Task: estimate the PBEsol at r2SCAN's lattice result for a Si interstitial (Siᵢ) in silicon-I (defect charge 0, Cs symmetry, near-C2v geometry) (remark: the structure may be metastable in r2SCAN).
Answer: ⟨d(Si–Si)⟩ over 2 Si neighbors of the defect Si (64-site cell, single k-point) 2.382 angstrom

Q: What does PBEsol give for polar orthorhombic (Pca21) ZrO2 with Si on 3.12% of the cation sites and uncompensated vacancies on 3.12% of the O sites (stress-free, one quasi-random Zr31SiO62 cell, uniform polarization reversal with oxygen crossing the cation planes, through Pbcm) (remark: not checked against measurements)?
A: The polarization switching barrier is 128.1 meV per formula unit, the ΔE between final and initial polarization states, E_final − E_initial, with dopants kept on their original sites is 16.0 meV per formula unit and the P_s along c (ΔP/2) is 70.3 μC cm⁻².

Task: estimate the r²SCAN result for Cr on Si's site in alpha-Si3N4 (space group P31c) (on the 6c site with 4 N neighbours at a mean 1.74 Å).
Answer: number of singly occupied orbitals in the +2 charge state 0.0, number of singly occupied orbitals in the +1 charge state 1, number of singly occupied orbitals in the 0 charge state 2, number of singly occupied orbitals in the -1 charge state 3, m_loc(Cr), q = +1, PAW-sphere projection 1.07 μ_B and m_loc(Cr), q = 0, PAW-sphere projection 1.82 μ_B

Q: What does RPBE give for the Σ9 (114)[1-10] symmetric tilt grain boundary in bcc Mo (pulled along its normal at 0 K with the lateral lattice held, 36-site bicrystal 4.5 Å across at its narrowest with boundaries 14 Å apart) (remark: not checked against measurements)?
A: The change in the ideal tensile strength from the perfect crystal's (that being pulled the same way in its smallest cell) is -33.5 %.